Simulation summary

Formula & Space group & Case & Method & Cubic force at classical thermal amplitudes (% of harmonic) & % of heat-carrying phonon scattering from 4ph processes & Percentage contribution of tunneling to thermal conductivity \\
\hline
Ba$_3$MnNb$_2$O$_9$ & No. 164 & T/K = 600 & r2SCAN+U & 21 & 17 & 36 \\
ThOTe & P4/nmm & at 600 K & r2SCAN+rVV10 & 18 & 12 & 7 \\